Calculated properties

Compound, Space group, Functional, Result
intermetallic Pt5AlSn, "P4/mmm, No. 123", DFT-PBEsol, formation enthalpy -0.54 eV per atom
intermetallic ZnRh2, "Fd-3m, No. 227", PET-OMat-S (machine-learned potential), bulk modulus B 167 GPa